Calculated properties

Task: estimate the ωB97M-V/C-PCM//B3LYP-D4 result for the aqueous cleavage of the Hf-N bond of Hf(NH2)3-NHHf(NH2)3 (a cluster model of a nitrogen-rich nitride of Hf) by H2O2 (keeping its O-O bond) (3 extra explicit H2O, [etchant] = 1 M, incoming ligand coordinates to the metal first) (remark: this method missed its lab check; rough, as its top isn't a saddle; the metal has fewer neighbors than in many solids, so may react far more easily than its film; the metal may hold too few waters; ωB97M-V's barriers on metals are below measured ones; forms with a further bridge, which can be much lower, were left out).
Answer: Gibbs energy barrier at 25 °C (largest rise from the reactants or any minimum reached first, even off the path) 69.0 kJ/mol and log10 of the Eyring rate per bond in s⁻¹ (25 °C, 1 mol/L of etchant) 0.7

Q: What does PBEsol on HSE06 geometries give for Al on Si's site next to Au on Si's site in diamond cubic Si (space group Fd-3m) (charge -1, spin 1/2, about Cs symmetry, nucleus: Si with 4 Si at 2.36 Å, 3.82 Å from the atom with the most spin, mean of 2 alike) (remark: the isotropic part lacks core polarization)?
A: The isotropic ²⁹Si hyperfine coupling a is -22.6 MHz and the axial ²⁹Si hyperfine coupling b (A∥ = a + 2b) is -3.89 MHz.

Task: estimate the RPBE on rescaled rev-vdW-DF2 geometries result for substitutional Al on the Ni site 4.4 Å below the Ni-terminated δ-Ni<sub>2</sub>Si(100) surface (b < a < c setting) (remark: the same calculation in rev-vdW-DF2 missed its lab check on pure metals; the clean slab may be magnetic).
Answer: substitution energy (Al taken from solid Al, Ni returned to ferromagnetic solid Ni) 0.60 eV

Task: estimate the r2SCAN+rVV10//rev-vdW-DF2 result for SiClCH3* dissociation to SiCH3* + Cl* at the (0001) surface of cobalt (remark: the same calculation in rev-vdW-DF2 missed its lab check).
Answer: activation barrier from the adsorbed reactant 0.08 eV